Simulation summary

WMnP2 (P-3m1) by r2SCAN => formation energy -0.46 eV/atom
cubic MgPtBi (F-43m) by r2SCAN => formation energy -0.60 eV/atom
hexagonal Li₂PdPt (P-6m2) by PBE => formation energy -0.53 eV/atom
cubic CaTe₄O₁₂ (Im-3), nonmagnetic calculation by r2SCAN => formation energy -1.18 eV/atom
tetragonal PbBeF₄ (I-42m) by r2SCAN+rVV10 => formation energy -3.07 eV/atom
orthorhombic Hf₃CON (Imm2) by PBE => formation energy -1.66 eV/atom
monoclinic InSb₂S₄Cl (P2₁/m) by r2SCAN+rVV10 => formation energy -0.58 eV/atom
hexagonal NbP₂H (P6₃/mmc) by r2SCAN+rVV10 => formation energy -0.47 eV/atom
RbTlCl2 (P4/mmm) by r2SCAN+rVV10 => formation energy -1.73 eV/atom
tetragonal SrCu₂Ga₂ (I4/mmm) by r2SCAN => formation energy -0.31 eV/atom
trigonal PbSnSb₂Te₂ (P3m1) by PBEsol => formation energy -0.19 eV/atom
half-Heusler ZrIrAs (F-43m) by r2SCAN+rVV10 => formation energy -1.04 eV/atom
monoclinic NaLiAs₂ (P2₁/c) by r2SCAN => formation energy -0.53 eV/atom
alpha-BaZn2As2 (Pnma) by HSE06 => formation energy -0.81 eV/atom
GeCl2 (Pnma) by r2SCAN+rVV10 => formation energy -0.93 eV/atom
hexagonal CaPdP (P-6m2) by r2SCAN => formation energy -1.12 eV/atom